| compound | space group | case | method | result |
|---|---|---|---|---|
| rhombohedral Ir3Sc2Sn2 | R3m, rhombohedral | - | DFT (r2SCAN) | electronic DOS in a window of about ±0.4 eV centered on the Fermi energy 0.380 states/eV per atom |
| Mo2S2TeSe | Imm2 | - | DFT (PBEsol) | average volume per atom 20.3 Å³/atom |
| rhombohedral CInSc2 | R-3m, rhombohedral | zinc-on-indium substitution, 1/7 substitution | MACE-MPA-0 (machine-learned potential) | substitutional energy 0.62 eV |
| (110) tetragonal Al5Fe3 surface | P4/mmm, tetragonal | 4.1 Å thick film | DFT (PBEsol) | electronic DOS in a window of about ±0.2 eV centered on the Fermi energy 0.689 states/eV per atom; spin polarization P close to the Fermi level -57.51 %; largest on-site spin moment 2.015 μ_B |
| (001) tetragonal Ge2Rh4Y surface | P42/mnm, tetragonal | 7.7 Å thick film | PET-OMAD-S (machine-learned potential) | specific surface energy 1.97 J m⁻² |
| (001) monoclinic Se4VZr surface | P21, monoclinic | 13.1 Å thick film | HSEsol | computed VBM–CBM gap 0.00 eV |
| orthorhombic AgCu5 | Amm2, orthorhombic | - | r2SCAN+D3(BJ) | electronic DOS in a window of about ±0.2 eV centered on the Fermi energy 0.302 states/eV per atom |
| MnP-type platinum monosilicide | - | zirconium-on-platinum substitution, 25% Zr substitution | DFT (r2SCAN) | electronic DOS in a window of about ±0.4 eV centered on the Fermi energy 0.434 states/eV per atom |